Simulation summary

LDA predicts that a rh-In2O3(10-11) slab (thickness t = 9.2 Å) (remark: doubtful: it includes the strain energy of another functional's geometry) has an E_surf of 1.70 J/m^2.

RPBE predicts that the (11-20) surface of CoCu [P-6m2] (9.9 Å film) has a magnetic moment of 0.81 μB/atom.

PBE gives K_Ba in SnTiSrBaO6 [F-43m, #216] (substitution level 1/4) (remark: doubtful: it includes the strain energy of another functional's geometry) a ΔE_sub of 4.07 eV.

Experimentally, MgO (Fm-3m) has an ionisation energy of 6.7 eV (MIES). PBEsol predicts that a wurtzite MgO(11-20) slab [P63mc, #186] (thickness t = 5.0 Å) has an ionization potential (IP) of 5.35 eV.

LDA predicts that an ultrathin sheet of VAlSe2S2 [Pm, #6] (2-layer-thick film) has a magnetic moment of 0.04 μB/atom.

PBEsol predicts that a (110)-oriented surface of yttrium scandium nitride YScN2 [P4/mmm, #123] (thickness t = 4.7 Å) (remark: doubtful: it includes the strain energy of another functional's geometry) has an E_surf of 1.07 J/m^2.

r²SCAN predicts that Ga substituting for Ge in CdGeO3 [R-3c] (1 in 8) has a cell length a of 5.289 Å, a unit-cell parameter c of 12.97 Å, an average distance from the impurity site to the 6 nearest atoms of 1.984 Å and a per-atom volume change ΔV/V_0 of 0.910 %.

PBE predicts that the (11-20) surface of Al2NP [P3m1] (7.0 Å film) has an EA of 3.79 eV.

HSE06@PBE gives neutral Si_Sn (site 1 of 2) in SnGeSiN4 [Pm, #6] (28 atoms/cell) a computed largest eigenvalue gap in the neighborhood of the Fermi level of 3.266 eV and a computed gap between the highest occupied and lowest unoccupied levels of 3.266 eV.

RPBE gives the lanthanum lutetium scandium oxide La2LuScO6 [Pm, #6] (remark: doubtful) a hole conductivity effective mass (directional harmonic mean) of 2.469 m₀.

PBEsol gives SiGe5N8 [I-4, #82] a Voigt–Reuss–Hill shear modulus of 106.4 GPa, an E_VRH of 271.8 GPa, a highest zone-center phonon frequency of the computed cell of 864.9 cm-1 and a mixing enthalpy with respect to I-43d Si3N4 and I-43d Ge3N4 of 3.091 meV per atom.

PBEsol predicts that the hafnium zirconium nitride Hf3Zr2N5 [C2/m, #12] has a N(E) within ~0.4 eV of E_F of 0.307 states/eV per atom.